First-principles data

Crystal & Symmetry & Case & Theory & Remark & Result \\
\hline
LaPt$_4$Ag & F$\bar{4}$3m & Ni dopant on a Pt site, on 1 of 16 sublattice sites & r2SCAN meta-GGA & - & lattice parameter along the a axis 7.607 Å; ⟨d$_{NN}$⟩ (dopant site, 6-fold coordination) 2.602 Å; change in cell volume per atom -1.185 % \\
TaWMoSi$_6$ & I4mm & neutral Si vacancy (next to 1 Mo, 5 Si and 4 W), vs. pure elements, 36 atoms/cell & PET-OMAD-S (machine-learned potential) & - & energy of formation 2.66 eV \\
Mg$_2$GaSbN$_4$ & Pmn2$_1$ & Pb dopant on a Ga site, on 1 of 4 sublattice sites & r2SCAN meta-GGA & - & calculated max. energy gap near E$_F$ 1.264 eV; calculated energy separation between the highest filled and lowest empty states 0.000 eV \\
Ba$_6$HfO$_8$ & Fm$\bar{3}$m & Ca dopant on a Ba site, on 1 of 12 sublattice sites & DFT (PBEsol) & - & substitutional energy -0.27 eV \\
NpOI & P4/nmm & two-dimensional (2D) nanosheet, N = 2 layers & rVV10 & - & largest atomic spin magnetic moment 3.314 Bohr magnetons \\
CsRbAg6S4 & C2/m & - & HSE06 hybrid DFT & - & average distance between S and its 3 nearest neighbours 2.384 Å \\
Cu3InO6 & Cmmm & Zn substituting for Cu (4-fold site), 1 in 9 & r2SCAN meta-GGA & - & DOS within ~0.4 eV of E$_F$ 0.255 states/eV per atom; spin polarization around the Fermi energy -5.36 %; total spin magnetic moment of the cell 10.72 Bohr magnetons; largest atomic spin magnetic moment 0.936 Bohr magnetons \\
Mn$_5$Ir(10$\bar{1}$0) slab & P$\bar{6}$2m & film thickness 11.3 Å & r2SCAN meta-GGA & doubtful: it includes the strain energy of another functional's geometry & surface formation energy 3.30 J/m2 \\
Rh5NiAl4 & P4/mmm & neutral Rh vacancy (site 1 of 3), 40-atom cell & r2SCAN meta-GGA & - & DOS within ~0.4 eV of E$_F$ 0.426 states/eV per atom; spin polarization around the Fermi energy -37.83 %; total spin magnetic moment of the cell 7.182 Bohr magnetons; largest atomic spin magnetic moment 1.117 Bohr magnetons \\
SnGe$_5$Se$_{12}$ & C2 & - & PET-OMat-S+D3(BJ) (machine-learned potential) & - & G$_H$ 10.40 GPa; Young's modulus (Voigt–Reuss–Hill average) 26.22 GPa; Γ-point frequency of the computational cell's topmost phonon branch 311.6 cm-1; mixing energy relative to GeSe$_2$ and SnSe$_2$ in the Fdd2 structure -3.403 meV/atom; isotropic Poisson ratio (VRH) 0.261; longitudinal wave velocity of the polycrystalline aggregate 2.681 km/s \\
Fe$_3$CoPtNi$_3$ & P4mm & Cu dopant on a Ni site (next to 4 Fe, 4 Ni and 4 Pt), on 1 of 12 sublattice sites & DFT (PBEsol) & - & lattice parameter along the a axis 3.547 Å; lattice constant c 7.265 Å; ⟨d$_{NN}$⟩ (dopant site, 12-fold coordination) 2.565 Å; change in cell volume per atom 0.329 % \\
TaSi2 & P3212 & Au substituting for Si, 1 in 18 & HSE06 hybrid DFT & - & substitutional energy 1.65 eV \\
Rh3Co & P63/mmc & neutral Rh vacancy, 24-atom cell & HSE06 hybrid DFT & - & DOS within ~0.4 eV of E$_F$ 0.636 states/eV per atom; spin polarization around the Fermi energy -22.94 %; largest atomic spin magnetic moment 2.531 Bohr magnetons \\
Sr$_3$Ca$_4$Zn(110) slab & P4/mmm & film thickness 13.7 Å & DFT-LDA & doubtful: it includes the strain energy of another functional's geometry & surface formation energy 0.68 J/m2 \\
SrPb$_2$SnO & P4/mmm & - & optPBE-vdW & - & DOS within ~0.4 eV of E$_F$ 0.285 states/eV per atom; G$_H$ 25.73 GPa; Young's modulus (Voigt–Reuss–Hill average) 65.77 GPa; isotropic Poisson ratio (VRH) 0.278; longitudinal wave velocity of the polycrystalline aggregate 3.248 km/s; speed of sound (shear waves, polycrystal) 1.801 km/s \\
Zr2MoFe3 & R-3m & Nb substituting for Zr, 1 in 12 & SevenNet-l3i5 (machine-learned potential) & - & substitutional energy 0.41 eV \\
HgZnO2 & R-3m & (11-20) surface, 9.6 Å film & HSE06 hybrid DFT & - & ionization energy 6.41 eV \\
BaMg2Sn2 & P4/nmm & (100) surface, 9.7 Å film & BEEF-vdW & - & WF 3.66 eV \\
SnGeSSe & P2$_1$/m & - & DFT-LDA & doubtful: it includes the strain energy of another functional's geometry & formation energy from the elements -0.37 eV atom⁻¹ \\
Ru3IrCu2Al6 & P4mm & neutral Al vacancy (site 5 of 6), 48-atom cell & r2SCAN meta-GGA & - & average outward movement of the atoms coordinating the defect site -0.154 Å; displacement d$_{max}$ of the most displaced host atom 0.200 Å \\
HgGeSb$_2$(110) slab & I$\bar{4}$2d & film thickness 6.7 Å & r2SCAN+SOC & - & DOS within ~0.2 eV of E$_F$ 0.158 states/eV per atom \\
ScIn$_4$N$_5$ & Cm & - & PET-OMAD-S (machine-learned potential) & - & formation energy from the elements -0.35 eV atom⁻¹ \\
HfSnPtS$_6$ & - & Al dopant on a Pt site in a sheet, on 1 of 4 sublattice sites & WC & - & WF 6.66 eV \\
Hf$_6$Al$_2$N & Fm$\bar{3}$m & - & r2SCAN meta-GGA & - & formation energy from the elements -0.59 eV atom⁻¹ \\
Fe$_2$Co$_2$Ni(100) slab & I4mm & film thickness 7.4 Å & HSEsol & doubtful: the run may have ended in a false, metastable or unconverged electronic or spin state & DOS within ~0.2 eV of E$_F$ 0.339 states/eV per atom; spin polarization around the Fermi energy -33.29 %; largest atomic spin magnetic moment 3.244 Bohr magnetons \\
Ti$_2$Pt$_2$GaSb(110) slab & I$\bar{4}$2d & film thickness 6.4 Å & HSE12s & - & calculated bandgap 0.00 eV \\
NiCu$_2$Sn$_4$(10$\bar{1}$1) slab & R$\bar{3}$m & film thickness 10.8 Å & HSE06 hybrid DFT & - & DOS within ~0.2 eV of E$_F$ 0.303 states/eV per atom \\
MgCdSTe & Pmc2$_1$ & - & DFT (PBEsol) & - & calculated bandgap 1.22 eV \\
CeU$_3$B$_3$C$_5$ & Pmm2 & - & r2SCAN meta-GGA & - & DOS within ~0.4 eV of E$_F$ 0.965 states/eV per atom \\
Co$_4$Zn(110) slab & I4/m & film thickness 3.9 Å & HSE06 hybrid DFT & - & calculated bandgap 0.00 eV \\
Ni$_2$In$_2$Bi & P3m1 & Si dopant on a Bi site, on 1 of 6 sublattice sites & DFT (PBEsol) & - & DOS within ~0.4 eV of E$_F$ 0.460 states/eV per atom \\
Al3PAs2 & I-4m2 & (100) surface, 6.0 Å film & BLYP & - & ionization energy 4.97 eV \\